Computed values

Formula, Space group, System, Method, Result
Al2Si2Th, No. 123, (100) surface, "PET-MAD (on structures that it relaxed, not DFT)", "Ea(H2(g) dissociative adsorption, MLIP//MLIP) 0.00 eV"
fluorite-type Ga2Pt, No. 225, (111) surface, "PET-MAD (on structures that it relaxed, not DFT)", "Ea(H2(g) dissociative adsorption, MLIP//MLIP) 0.73 eV"
Ge4MoNi3, No. 6, (101) surface, "PET-MAD (on structures that it relaxed, not DFT)", "Ea(H2(g) dissociative adsorption, MLIP//MLIP) 0.00 eV; MLIP activation barrier Ea for dissociation of adsorbed H2 at MLIP-optimized geometries 0.26 eV"
SbTiZr, No. 139, (001) surface, "PET-MAD (on structures that it relaxed, not DFT)", "Ea(H2(g) dissociative adsorption, MLIP//MLIP) 0.52 eV; MLIP activation barrier Ea for dissociation of adsorbed H2 at MLIP-optimized geometries 0.77 eV"
Mg5Ni3Si4, No. 6, (100) surface, "PET-MAD (on structures that it relaxed, not DFT)", "Ea(H2(g) dissociative adsorption, MLIP//MLIP) 0.69 eV"
AsTiZr, No. 139, (001) surface, "PET-MAD (on structures that it relaxed, not DFT)", "Ea(H2(g) dissociative adsorption, MLIP//MLIP) 0.05 eV; MLIP activation barrier Ea for dissociation of adsorbed H2 at MLIP-optimized geometries 0.18 eV"
AlReSi, No. 107, (110) surface, "PET-MAD (on structures that it relaxed, not DFT)", "Ea(H2(g) dissociative adsorption, MLIP//MLIP) 0.00 eV"
YNiGe2, Cmcm, (131) surface, "PET-MAD (on structures that it relaxed, not DFT)", "Ea(H2(g) dissociative adsorption, MLIP//MLIP) 0.00 eV; MLIP activation barrier Ea for dissociation of adsorbed H2 at MLIP-optimized geometries 0.30 eV"
ZrGeSb, P4/nmm, (001) surface, "PET-MAD (on structures that it relaxed, not DFT)", "Ea(H2(g) dissociative adsorption, MLIP//MLIP) 0.98 eV"
GaPtSi, No. 166, (0001) surface, "PET-MAD (on structures that it relaxed, not DFT)", "Ea(H2(g) dissociative adsorption, MLIP//MLIP) 0.92 eV"
InNiSn, No. 166, (01-12) surface, "PET-MAD (on structures that it relaxed, not DFT)", "Ea(H2(g) dissociative adsorption, MLIP//MLIP) 0.39 eV"
GeVZr, No. 139, (001) surface, "PET-MAD (on structures that it relaxed, not DFT)", "Ea(H2(g) dissociative adsorption, MLIP//MLIP) 0.46 eV; MLIP activation barrier Ea for dissociation of adsorbed H2 at MLIP-optimized geometries 0.62 eV"